Computed values

| Compound | Case | Method | Remark | Zn 1s BE shift (initial state only) vs. mean Zn BE of the defect-free film [eV] | Zn 1s binding energy shift in the initial-state approximation, relative to the same atom without the defect [eV] |
|---|---|---|---|---|---|
| amorphous InGaZnO4 | Zn atom (bonded to 4 O; to 5 O without the defect; 2.44 Å from the defect) at an O vacancy holding one H (charge +1; as H on metal; the missing O was bonded to 3 In and 1 Zn; nearest metals In at 2.1 Å, In at 2.3 Å, In at 2.4 Å, Zn at 2.4 Å and Zn at 3.0 Å) | r²SCAN | not checked against measurements; a learned potential made the glass; without the cell's charged background, about 0.2 eV higher per unit of positive charge; with the core hole its sign may differ | 0.50 | 0.48 |